crystal  case  method  remark  result
bare, unpassivated NiSi(010) (space group No. 62, Pnma setting, b shortest)  surface Ni atom (bonded to 4 Si, and to Cl of the adsorbate; 0.2 Å above the adsorbate-free surface's top heavy atom; one of 2 alike) beside intact adsorbed SiH2Cl2, surface coverage 0.89 nm⁻²  r2SCAN ΔSCF on r2SCAN+rVV10 geometries  its lab check passed, but had no case like this; the thin slab distorts; the surface is metastable, as it has a lower form; its calibration, in a metal, may not carry over; at best metastable, as a reacted form is lower  Ni 2p3/2 binding energy (referenced to the Fermi level, calibrated to one measured line) 852.87 eV
bare NiAl (110) substrate  surface Ni atom (bonded to 6 Al and 4 Ni, and to Si of the adsorbate; 0.1 Å below the adsorbate-free surface's top heavy atom) beside reacted trisilylamine (split into H7NSi3 (on Al and Ni) and 2 × H (on Ni)), surface coverage 1.08 nm⁻²  RPBE ΔSCF on r2SCAN+rVV10 geometries  its lab check passed, but had no case like this; other products may be lower  Ni 2p3/2 binding energy (referenced to the Fermi level, calibrated to one measured line) 853.26 eV; Ni 2p3/2 CLS relative to the substrate component 0.39 eV